Computed values

a-TiO2 (4.1 OH/nm²), reaction O-H* + butanal → O-(butanal·H)*, 1.46 nm² cell | r2SCAN+rVV10 (remark: this method missed its lab check on barriers; one patch of a glass that a learned potential made) | activation barrier from the adsorbed state 0.63 eV | E_TS relative to the separated reactants -0.60 eV
a-SiO2 with CH3 bonded to surface Si at 4.1 groups/nm², Cl atom (bonded to Ta; Cl-Ta 2.31 Å; one of 4 alike) of intact adsorbed TaCl5, coverage 0.69 per nm² | PBEsol ΔSCF on r2SCAN+rVV10 geometries (remark: not checked against measurements; one small patch, and a learned potential made the glass) | Cl 2p3/2 core-level shift relative to Cl bonded to Ta in gas-phase TaCl5 (heavy-atom neighbor at 2.27 Å) -2.13 eV
Zn-Nb co-doped wurtzite GaN with 4.17% Zn and 2.08% Nb on the cation sites, stress-free, one quasi-random Ga45Zn2NbN48 cell | r2SCAN+rVV10 | average volume per cation 22.79 Å³ | axial ratio 1.626 | mean wurtzite u value 0.3770
one sulfur atom incorporated on the silicon sublattice of CoSi at 3.0 Å below the Co/Si-terminated (100) face | RPBE on rescaled rev-vdW-DF2 geometries (remark: the same calculation in rev-vdW-DF2 missed its lab check on pure metals) | segregation energy ΔE_seg referenced to a like site 4.4 Å beneath the surface (negative values favour this site) -0.20 eV
H3SiNMe2 adsorbed on the clean W(110) surface, coverage 0.88 per nm², intact | rev-vdW-DF2 (remark: the same calculation in r2SCAN+rVV10 missed its lab check) | adsorption energy, defined as E(adsorbate/surface) − E(surface) − E(free adsorbate) -3.28 eV
H-terminated Si(110) (one H per surface Si atom), etch step (*Si)(*SiH)2Si(OH) + H2O(g) + NH3(g) → (*Si)(*SiH)Si(OH)2 + *SiH2 + NH3(g) (H2O breaking the Si-Si chain bond, with NH3 as the proton's relay), 1.25 nm² cell | r2SCAN+rVV10 | vibrational zero-point correction to ΔE‡ with respect to the pre-reaction adsorption complex -0.10 eV | ΔE_ZPE of the transition state vs. separated reactants 0.07 eV | zero-point contribution to the pre-reaction co-adsorption energy of the two molecules 0.16 eV | ZPVE term in ΔE_r (sep. reactants → sep. products) 0.03 eV
amorphous InGaZnO4, In atom (neighbours O at 2.14, 2.16, 2.19, 2.20 and 2.20 Å; H at 1.92 Å; nearest metal In at 3.12 Å; 1.92 Å from the defect) at an O vacancy holding one H (charge -1; as H on metal; the missing O was bonded to 3 In and 1 Ga; nearest metals In at 2.1 Å, In at 2.3 Å, Ga at 2.4 Å, In at 2.6 Å and Ga at 3.7 Å) | LAK on r2SCAN geometries (remark: such values missed their lab check, which had only other elements; a learned potential made the glass; metals trap two of the electrons, and in HSE06 such forms are almost never as stable as charge +1) | ¹¹⁵In NQCC (C_Q) 92 MHz | η_Q 0.69
HfF4 (100) with one HfF4 unit added, ligand transfer F* + SiCl2(CH3)2 → Cl* + SiFCl(CH3)2, which hands Cl to the added Hf atom (originally bonded to 6 F), 1.52 nm² cell | RPBE//r2SCAN+rVV10 (remark: not checked against measurements) | initial-state adsorption energy E_ads (negative values indicate binding) 0.11 eV | ΔE_rxn (separated reactants → separated products) -0.06 eV | ΔE_rxn (separated reactants → adsorbed products, before desorption) 0.03 eV | product desorption energy -0.09 eV